DFT results

CrMnO4 (P21/m), -1.6% uniaxial strain along [001] / PBEsol / maximum first-shell O–neighbour separation r_max 1.920 Å / average transverse strain 0.687 %
GeSi2O6 (C2), +0.5% uniaxial strain along [010] / PBE / maximum first-shell O–neighbour separation r_max 1.754 Å / average transverse strain -0.062 %